Task: estimate the DFT (PBEsol) result for a 5-atom Re cluster on α-cristobalite SiO2(101) with 4.9 single silanols per nm² (lowest form found, unreacted with the surface) (remark: the same calculation in r2SCAN+rVV10 missed its lab check; may include a change of the surface itself; rests on an intact structure that is metastable against reacting with the surface).
Answer: binding energy per atom against isolated adatoms (positive if bound) 4.33 eV, energy to detach one atom as an isolated adatom 5.46 eV, energy per atom relative to the bulk metal 4.11 eV, binding energy per atom against free atoms (positive if bound) 4.68 eV and energy to split into adsorbed clusters of 3 and 2 atoms 6.31 eV

Q: What does rev-vdW-DF2 give for a 4-atom Ag cluster on β-Si<sub>3</sub>N<sub>4</sub>(10-10) with 4.5 NH<sub>2</sub> and 4.5 NH per nm² (lowest form found, unreacted with the surface) (remark: the same calculation in r2SCAN+rVV10 missed its lab check)?
A: The binding energy per atom against isolated adatoms (positive if bound) is 1.25 eV, the energy per atom relative to the bulk metal is 0.98 eV, the binding energy per atom against free atoms (positive if bound) is 1.79 eV and the energy to split into adsorbed clusters of 2 and 2 atoms is 0.63 eV.